DFT results

| Crystal | Space group | Case | Method | Result |
|---|---|---|---|---|
| Ba3Ca | P-6m2 | (11-20) slab, 8.4 Å thick | HSEsol | calculated band gap Eg 0.00 eV |
| Hf2AgCu | P4mm | (110) surface, 9.4 Å film | GAM | density of states N(E) averaged over approximately EF ± 0.2 eV 0.654 states/eV per atom |
| Y2NbIr3 | P63/mmc | point defect Hf_Nb, on 1 of 6 sublattice sites | HSEsol | density of states N(E) averaged over approximately EF ± 0.4 eV 0.498 states/eV per atom |
| TiRhZn | P-3m1 | - | PET-MAD-S 1.6 (machine-learned potential) | c44 24.85 GPa; polycrystalline Poisson's ratio ν (Hill average) 0.386; aggregate compressional wave velocity VP 5.021 km s⁻¹; speed of sound (shear waves, polycrystal) 2.165 km s⁻¹; Debye temperature ΘD from the average sound velocity 298.7 K |